Simulation summary

[r2SCAN+rVV10//rev-vdW-DF2] reaction Rh(C2H4)2(Cp)* + H* → Rh(C2H4)2* + CpH* on Rh(211) precovered with 11.2 H per nm², supercell area of 1.78 nm² (remark: the same calculation in rev-vdW-DF2 missed its lab check on clean surfaces' barriers; only an estimate, as no saddle converged; the slab's lower magnetic state isn't used; the clean surface's cell may differ in width; the clean surface's value is doubtful; it binds differently on the clean surface): energy of the transition state less that on the clean surface, both relative to the gas = 0.57 eV
[RPBE//rev-vdW-DF2] the reaction N2H4* → NH2NH* + H* on Ir(111) precovered with 1.9 acac per nm², 1.61 nm² cell, acac: acetylacetonate (remark: the clean surface's cell may differ in width): energy of the transition state less that on the clean surface, both relative to the gas = 0.27 eV
[RPBE//rev-vdW-DF2] (CH3)3CNH2* → CH3C(CH2)(CH3)NH2* + H* on Ru(0001) precovered with 1.3 cod nm⁻², 1.59 nm² cell, cod: 1,5-cyclooctadiene (remark: the clean surface's cell may differ in width): energy of the transition state less that on the clean surface, both relative to the gas = 0.38 eV
[r2SCAN+rVV10//rev-vdW-DF2] dissociation of adsorbed HCHO into adsorbed HCO and H on Mo(110) with 2.3 preadsorbed Cp ligands per nm², supercell area of 1.75 nm² (remark: the same calculation in rev-vdW-DF2 missed its lab check on clean surfaces' barriers; the clean surface's cell may differ in width): energy of the transition state less that on the clean surface, both relative to the gas = 0.00 eV